At the HSE06//r2SCAN+rVV10 level, the removal of one surface atom as ZnCl2(g) on initially bare a-InGaZnO4 after replacement of 0.9 O/nm² with Cl (2 Cl per O replaced) (surface area of 1.16 nm² per cell) (remark: not checked against measurements; an upper bound; one patch of a glass that a learned potential made) shows a ΔE_rem (minimum over sites found, any ligands supplied by the surface) of 3.81 eV.

According to ωB97M-V//ωB97X-D3(BJ), the gas-phase dissociation HiPr-amd⁺ → iPr-amd⁺ (rearranged) + H (parent molecule: N,N'-diisopropylacetamidine) (remark: not checked against measurements) has a 0 K dissociation energy of 1.97 eV.

According to scalar-relativistic PBE0, the scandium–bromine neutral-atom pair in isolation (most stable electronic state found within the spin-unrestricted approach) (remark: unlike r2SCAN's) has a Nα − Nβ at R = 1.3 Å of 0.00 and a Nα − Nβ at R = 2 Å of 0.00.

According to scalar-relativistic CCSD(T), the Ba–Ba pair (neutral atoms, isolated) (energies in the center-of-mass system, collision at zero impact parameter, lowest state found) (remark: not checked against measurements) has an internuclear separation at closest approach for E = 3 eV of 2.526 Å, an internuclear separation at closest approach for E = 10 eV of 2.124 Å, an internuclear separation at closest approach for E = 30 eV of 1.776 Å, an internuclear separation at closest approach for E = 100 eV of 1.398 Å and an internuclear separation at closest approach for E = 300 eV of 1.053 Å.

At the PBEsol at r2SCAN's lattice level, a Li_Al-H_i pair in w-aluminium nitride (charge 0, Cs but nearly C3v symmetry, local vibrational mode: the only one, mainly a stretch of N-H) shows a harmonic frequency ω of 3429 cm^-1.

At the r2SCAN+rVV10 level, the reaction Si-CH3 + CH3OH → Si-OCH3 + CH4 of one molecule with one Si-CH3 bond in hydrogenated amorphous silicon carbonitride (a-SiCN:H, 39 at.% H, Si36N22C28H54 cell) (one site picked for a low-lying TS, d(Si–C) = 1.87 Å, attacked Si bound to 2 N + 2 C, leaving C to 3 H + 1 Si, ∠Si–C–X = 109°, 110°, 114°) (remark: the glass is a bond-switching model) shows a theoretical band gap Eg at Γ of the pristine host (no molecule present) of 3.81 eV, a theoretical Γ–Γ gap of the periodic cell at the reactant-complex geometry of 3.80 eV, a theoretical zone-centre energy gap of the cell at the reaction's saddle point of 3.82 eV and a theoretical supercell band gap at Γ in the product state of 3.83 eV.

At the RPBE level, interstitial O impurity in the Σ23 (5 -14 3)/(-5 -13 6) asymmetric boundary of bcc Mo, misorientation angle 40.5° (MLIP stability rank 8/86 (rank 1 most stable), solute coverage 0.66 atoms/nm²) (remark: not checked against measurements) shows a segregation energy relative to the most stable bulk Mo site (negative = bound) of -2.02 eV.

At the transition-state theory on rev-vdW-DF2//r2SCAN+rVV10 level, Mo(C6H6)2 adsorbed on a full inhibitor layer of aniline (bound by aniline → C6H6N* + ½ H2; 4.5 per nm²), less one molecule per cell, on bare TiN(100) slab (lateral cell area 1.78 nm², under 10 Pa of gas) (remark: not checked against measurements; a structure isn't fully relaxed; with estimated vibrations) shows a log10 of the equilibrium fractional coverage by the intact molecule at 250 °C, ignoring reactions of -7.4.

At the vdW-DF2 level, CF3COOH on the bare CoSi2(111) surface, terminated by a complete Si-Co-Si trilayer (coverage 0.91 per nm², reacted: split into OH (on Co and Si) and C2OF3 (on Co and Si), 1 C-O bond opened) (remark: not checked against measurements; other products may be lower) shows a reactive adsorption energy E_ads vs. gas-phase adsorbate (more negative = stronger binding) of -1.14 eV.

According to RPBE//rev-vdW-DF2, IrCl(CO)2_ad → Ir(CO)2_ad + Cl_ad on IrSi (011) (Si-terminated, axes b < a < c) (remark: this method puts whole depositions too far uphill) has a reaction energy E_rxn, non-interacting separate adsorbates of -0.64 eV.

At the r2SCAN+rVV10 level, a V_Se+V_Se pair on neighbouring sites spanning the layer of free-standing 1T-ZrSe2 monolayer (remark: a shallow level, mostly set by the cell's size; depends on the cell's size; an unsure charge correction; such values missed their lab check) shows a (2+/+) thermodynamic transition level above the valence band edge of 0.41 eV, a (2+/+) thermodynamic transition level below the conduction band edge of 0.43 eV and a CTL (+2/+1) w.r.t. vacuum of -5.58 eV.

At the optB88-vdW//rev-vdW-DF2 level, detachment of acac from SiH in SiHOC(CH3)(CHC(CH3)(O))* on Ru(10-11), with both fragments remaining adsorbed (acac: acetylacetonate) (remark: not checked against measurements) shows a reaction energy E_rxn, non-interacting separate adsorbates of -0.84 eV.

According to rev-vdW-DF2//PBE0-D3(BJ), the gas-phase reaction Al(CH3CH(CH2)CH3)2(acac) → Al(CH3CH(CH2)CH3)2 + acac (acac: acetylacetonate) (remark: not checked against measurements) has a 298 K enthalpy of reaction of 550.1 kJ mol⁻¹.

According to ωB97X-D3(BJ), gaseous SnH(SiH3)⁻ (doublet, anion of: hydrido(silyl)tin) has a zero-point vibrational energy of 0.775 eV, a lowest harmonic vibrational frequency of 153 cm^-1 and a highest vibrational frequency in the harmonic approximation of 2100 cm^-1.

At the rev-vdW-DF2 level, a parallel bilayer of InSe sliding from AbbA BccB to AbbA CaaC stacking (at -1% biaxial strain, sites lettered from the bottom, anions in capitals) (remark: not checked against measurements) shows a unit-cell parameter frozen at the single-layer value for the imposed strain of 3.994 Å, a change in the electrostatic potential jump, upper minus lower vacuum of 27.5 mV, a 2D ferroelectric polarization (half the magnitude of the out-of-plane dipole change per area on switching) of 0.122 pC/m, a 2D elastic stiffness constant C11 of the monolayer of 55.2 N/m and a 2D elastic stiffness constant C12 of the monolayer of 15.9 N/m.

At the PBEsol level, the band of the O-H stretch of weakly hydrogen-bonded OH bonded to Si (one mode per cell) at the reacting site after the step O-H* + Si2Cl6 → O-Si(SiCl3)Cl2* + HCl (SiCl3 = trichlorosilyl) on amorphous SiO2 with 4.1 OH per nm² (1.5 nm² cell) (remark: such values missed their lab check in r2SCAN+rVV10; one small patch, and a learned potential made the glass; the product may have lower forms) shows a harmonic frequency ω of 3517 cm^-1.

According to HSE06 (relaxed in HSE06), N on O's site in amorphous In-Ga-Zn oxide (In:Ga:Zn = 1:3:2) (at an O site originally bonded to Ga at 1.82 Å, Ga at 1.83 Å, Zn at 1.99 Å) (remark: a learned potential made the glass; not checked against measurements, and a related check on crystals missed; one site in one model) has a (+/0) thermodynamic transition level below the conduction band edge of 1.28 eV, a (0/−) thermodynamic transition level below the conduction band edge of 1.26 eV, a (+/−) thermodynamic transition level above the valence band edge of 1.69 eV, a (+/0) thermodynamic transition level above the valence band edge of 1.68 eV and a (0/−) thermodynamic transition level above the valence band edge of 1.70 eV.

According to CCSD(T)//PBE0-D3(BJ), the gas-phase reaction NiCl2(SMe2) → NiCl2 + Me2S (remark: the program warned about an electronic state) has a bond dissociation enthalpy at 298 K of 121.5 kJ mol⁻¹.

According to HSE06 ΔSCF on r2SCAN geometries, an In atom (with a share of the trapped electrons; neighbours O at 2.15, 2.17 and 2.18 Å; nearest metal Zn at 2.67 Å; 4.34 Å from the defect) at interstitial H (charge -1; as a hydroxyl; nearest metals In at 2.6 Å, In at 2.7 Å, In at 2.7 Å, Zn at 2.8 Å and Ga at 2.9 Å) in amorphous In-Ga-Zn oxide (In:Ga:Zn = 5:1:6) (remark: not checked against measurements; a learned potential made the glass; metals trap two of the electrons, and in HSE06 such forms are almost never as stable as charge +1; includes a lasting rearrangement of the glass; without the cell's charged background, about 0.2 eV higher per unit of positive charge) has an In 3d core-level binding energy shift relative to the In average in the defect-free film of -0.12 eV.

At the ωB97M-V without VV10//ωB97X-D3(BJ) level, gaseous RuOF (name: fluorooxoruthenium) (remark: a ground state's spin is unsure) shows a permanent dipole moment of 0.81 D.

According to PBEsol + Boltzmann transport with a constant mean free path, monoclinic barium copper nitride BaCuN [C2/c] (r2SCAN-relaxed structure, b < c < a) (remark: the same calculation in r2SCAN missed its lab check; its Fermi surface is small, so slight doping could change this greatly; it has a gap, or nearly one, in some functional, so may be no metal; so anisotropic that a polycrystal's value can lie far from the mean) has an apparent carrier conc. n_Hall at 295 K (from magnitude of avg. RH) of 0.153 ×10²² cm⁻³ and a μ_Hall/ℓ (T = 295 K, MFP ℓ in nm) of 0.636 cm² V⁻¹ s⁻¹.

According to rev-vdW-DF2//r2SCAN+rVV10, MoF6 on an a-Si3N4 slab with 4.3 NH2 and 4.3 NH per nm² (coverage 0.86 per nm², reacted: split into MoF5 (on N) and F (on Si), 1 Mo-F bond opened) (remark: not checked against measurements; one small patch, and a learned potential made the glass; the surface is metastable, as it has a lower form; other products may be lower) has a reactive adsorption energy E_ads vs. gas-phase adsorbate (more negative = stronger binding) of -3.01 eV.

According to r2SCAN, an O atom (neighbours Ga at 1.86 Å (which has 4 O), Ga at 1.89 Å (5 O), In at 2.15 Å (4 O); 5.02 Å from the defect) at an O vacancy holding one H (charge 0; as H on metal; the missing O was bonded to 3 Ga; nearest metals Ga at 1.7 Å, Ga at 1.9 Å, Ga at 2.2 Å, In at 3.1 Å and Ga at 3.4 Å) in indium gallium oxide (amorphous, 1 In per 5 Ga) (remark: a learned potential made the glass; this form is never the stable one in HSE06) has a s-like net spin within the atom's PAW radius of 0.010 electrons and a spin-up minus spin-down p occupancy of the atom's PAW sphere of 0.064 electrons.

At the r2SCAN+rVV10//rev-vdW-DF2 level, the reaction C2H6* → C2H5* + H* on Rh(111) (remark: not checked against measurements; the slab's lower magnetic state isn't used) shows a reaction energy E_rxn, non-interacting separate adsorbates of -0.09 eV.

At the HSE06 level, a Sb_Al center in sapphire (aluminum(III) oxide) (spin state with total moment 0 μB for defect charge +2 and 1 μB for defect charge +1) (remark: one charge is never the lowest (negative U)) shows a mass-weighted atomic displacement between the relaxed +2 and +1 charge states of 2.27 amu^½ Å and a peak atomic displacement for the +2/+1 charge-state pair of 0.19 Å.

According to RPBE on rescaled rev-vdW-DF2 geometries, substitutional Al on one Si site 4.4 Å below the Si-terminated (112) surface of tetragonal MoSi2 (remark: the same calculation in rev-vdW-DF2 missed its lab check on pure metals) has a ΔE_sub (Al from Al(s), Si to Si(s)) of 0.18 eV.

According to HSE06 on r2SCAN geometries, an In atom (bonded to 5 O; 3.24 Å from the defect) at interstitial H (charge +1; as a hydroxyl; nearest metals In at 2.5 Å, Zn at 2.5 Å, Zn at 2.5 Å, Ga at 2.9 Å and In at 3.2 Å) in amorphous In-Ga-Zn oxide (In:Ga:Zn = 1:1:2) (remark: such values missed their lab check, which had only other elements; a learned potential made the glass) has a ¹¹⁵In nuclear quadrupole coupling constant (C_Q) of -190 MHz.

According to RPBE//r2SCAN+rVV10, the reaction O-H* + Ir(acac)3 → O-Ir(acac)2* + Hacac (first ligand exchange) on hydroxylated (-111) surface of monoclinic HfO2, bearing 2.3 terminal and 2.3 bridging OH groups per square nanometre (A = 1.31 nm² per surface cell) (remark: r2SCAN+rVV10 missed its lab check on barriers; a structure isn't fully relaxed; crowded by its periodic images) has an ETS − E(separated reactants) of 2.63 eV.

According to r2SCAN+rVV10//rev-vdW-DF2, surface decomposition of AlH(CH3)2Cl* to Al(CH3)2Cl* + H* on the Al termination of θ-CuAl2(001) (remark: the same calculation in rev-vdW-DF2 missed its lab check; an adsorbate has partly split) has an Ea from the adsorbed reactant of 0.36 eV.

At the r2SCAN level, a Ga atom (neighbours O at 1.86, 1.87 and 1.88 Å; H at 1.56 Å; nearest metal In at 3.07 Å; 1.56 Å from the defect) at an O vacancy holding two H (charge 0; as two H on metals; the missing O was bonded to 2 In and 2 Ga; nearest metals Ga at 1.7 Å, Ga at 2.2 Å, In at 2.4 Å, In at 2.4 Å and Zn at 3.6 Å) in amorphous In-Ga-Zn oxide (In:Ga:Zn = 4:2:3) (remark: such values missed their lab check; a learned potential made the glass; the sign means little, as η is near 1) shows a quadrupole interaction constant C_Q of the ⁷¹Ga nucleus of -19.3 MHz and an asymmetry ηQ of the quadrupole coupling tensor of 0.96.

According to r2SCAN+rVV10, w-GaN:Dy with Dy at 16.7% of cation sites (fully relaxed Ga40Dy8N48 supercell, one special quasi-random structure) (remark: not checked against measurements) has a longitudinal acoustic velocity along c (open circuit) of 6.72 km s⁻¹.

At the scalar-relativistic Hartree-Fock level, an isolated pair of neutral V and Hf atoms (lowest electronic state found, relative to the separate atoms) (remark: not checked against measurements) shows a two-body interaction energy at 0.3 Å separation of 9236.5 eV, a two-body interaction energy at 0.35 Å separation of 6144.8 eV, a two-body interaction energy at 0.4 Å separation of 4177.6 eV, a two-body interaction energy at 0.45 Å separation of 2900.2 eV, a two-body interaction energy at 0.5 Å separation of 2066.8 eV and a two-body interaction energy at 0.6 Å separation of 1121.0 eV.